Simulation summary

Compound, Space group, System, Functional, Remark, Result, experiment
clinoenstatite (MgSiO3), P21/c, -, hybrid DFT (HSE06), -, calculated lowest direct bandgap 6.76 eV, "MgSiO3 (enstatite, Pbca): band gap 8.8 eV (300 K, normal-incidence specular reflectance)"
VMnI4, Fdd2, -, r2SCAN+U+rVV10, -, average volume per atom 32.6 Å3/atom, -
NbRuSrBaO6, Fddd, -, DFT (r2SCAN), the magnetic order is undecided, highest magnetic moment on any atom 0.60 Bohr magnetons; μ_0M_s 0.09 T; abs((N_↑ − N_↓)/(N_↑ + N_↓)) at EF 100 %; energy of the lowest non-ferromagnetic order relative to the ferromagnetic state 1 meV per magnetic atom, -
beta-GaLiO2, -, -, r2SCANh, -, net magnetization 0.00 μ_B/atom, -
(01-15) Fe6MoTi2 surface, R-3m, -, DFT (r2SCAN), -, surface formation energy 2.69 J m⁻², -
Si3B4, P-1, -, DFT (r2SCAN), -, average volume per atom 12.9 Å3/atom, -
Ag2Ga, P-3m1, no spin, r2SCAN+rVV10, -, average volume per atom 16.6 Å3/atom, -
V2ZnO4, I4_1/a, -, r2SCAN+U, -, calculated lowest direct bandgap 1.51 eV, -
Co2BaO3, I4_1/amd, -, hybrid DFT (HSE06), -, calculated E_gap 2.89 eV, -
NbTaIrO7, P2_1/c, -, r2SCAN+rVV10, -, crystallographic density Dx 8.45 g/cm3; decomposition energy ΔEd (compound minus competing phases) 21 meV/atom, -
IrLa2CaO6, Pc, -, DFT (r2SCAN), the magnetic order is undecided, net magnetization 0.10 μ_B/atom, -
Cu3GdO3, Im-3, -, DFT (r2SCAN), -, formation enthalpy -1.59 eV atom⁻¹, -
Y2Zn2TaN5, Cmc21, no spin, DFT (r2SCAN), -, crystallographic density Dx 6.90 g/cm3; cohesive energy per atom 5.45 eV atom⁻¹, -
CuPdMg, Amm2, -, DFT (r2SCAN), -, formation enthalpy -0.46 eV atom⁻¹, -
Sr5Ca2Hf7(BO3)14, R3, -, PBE0, -, net magnetization 0.00 μ_B/atom, -
Al3NbO6, P21/c, -, DFT (r2SCAN), -, average volume per atom 9.8 Å3/atom, -
NiAl2O4, Imma, -, r2SCAN+U, -, shear modulus 82 GPa; Young modulus 218 GPa, -
SnIrZr2, Fm-3m, -, DFT (r2SCAN), -, crystallographic density Dx 10.23 g/cm3; decomposition energy ΔEd (compound minus competing phases) 414 meV/atom; cohesive energy per atom 5.83 eV atom⁻¹; DOS at the Fermi level 1.22 per eV per atom, -
ZnYbTlCl7, P-1, -, DFT (r2SCAN), -, average volume per atom 29.6 Å3/atom, -
ScGa2CrSe6, Cm, -, r2SCAN+rVV10, -, crystallographic density Dx 5.15 g/cm3; decomposition energy ΔEd (compound minus competing phases) 74 meV/atom; cohesive energy per atom 4.01 eV atom⁻¹, -
AlSi3N5, P2_1/c, -, DFT (r2SCAN), -, crystallographic density Dx 3.13 g/cm3; decomposition energy ΔEd (compound minus competing phases) 50 meV/atom; cohesive energy per atom 5.93 eV atom⁻¹, -
Mo3TiB8, R3m, -, DFT (r2SCAN), -, formation enthalpy -0.57 eV atom⁻¹, -
VAlFe2O6, P1, -, r2SCAN+U, -, calculated lowest direct bandgap 1.14 eV, -
ScOsO4, I-4m2, -, hybrid DFT (HSE06), -, net magnetization 0.00 μ_B/atom, -
InNi3Co2, Cm, -, DFT (r2SCAN), the magnetic order is undecided, highest magnetic moment on any atom 2.10 Bohr magnetons; μ_0M_s 0.81 T; abs((N_↑ − N_↓)/(N_↑ + N_↓)) at EF 45 %; energy of the lowest non-ferromagnetic order relative to the ferromagnetic state 0.0 meV per magnetic atom, -
Mg3O2Se, Cmcm, -, r2SCAN+rVV10, -, formation enthalpy -2.39 eV atom⁻¹, -
GaSn3As5, P3m1, -, r2SCAN+rVV10, -, formation enthalpy -0.09 eV atom⁻¹, -
NiRh2Pd2CdZn4, P4/mmm, -, DFT (r2SCAN), -, bulk elastic modulus 165 GPa, -
Zn2N, R-3m, -, DFT (r2SCAN), -, average volume per atom 12.7 Å3/atom, -
AlCd4PTe4, P2_1, -, r2SCAN+rVV10, -, formation enthalpy -0.51 eV atom⁻¹, -
AlY3Sb4, R3m, -, r2SCAN+rVV10, -, formation enthalpy -0.96 eV atom⁻¹, -
MnV5Te6, P-31m, -, r2SCAN+rVV10, -, average volume per atom 22.9 Å3/atom, -